Simulation summary

Zn2STe [R3m]; r²SCAN; atomic volume: 23.9 Å³/atom
TlInF6 [R-3]; r²SCAN; atomic volume: 15.0 Å³/atom